Calculated properties

We ran r²SCAN on Si on one Mo site paired with F displaced from the center of a second, vacant Mo site in molybdenum (#229) (separated by 4.64 Å, their lattice sites by 4.46 Å, 1 host atom adjacent to both, 5 Mo around F, 108-site supercell) (remark: this method missed its lab check on indium's pairs in Cu and Ag; may include binding to the vacancy beside F; may not be converged with the k-mesh) and found that its binding energy (positive if they attract) is -0.039 eV.